First-principles data

borophosphosilicate glass with a 3:2:14 molar ratio of boron to phosphorus to silicon (model composition Si28B6P4O75), reaction P=O + H2O → P(OH)-OH of one molecule with one P=O bond, at one 1.45 Å bond picked as typical, with the attacked P bonded to O at 1.45, O at 1.57, O at 1.57 and O at 1.58 Å, and the double bond's O to P at 1.45 Å, the 1st of 2 such, with the molecule beside it, before it reacts by r²SCAN+rVV10 (remark: the glass is a bond-switching model; other bonds change too) → distance from the attacked P to the double bond's O 1.46 Å, distance from the attacked P to the molecule's O 3.51 Å, distance from the molecule's O to the transferred H 1.00 Å, distance from the double bond's O to the transferred H 1.60 Å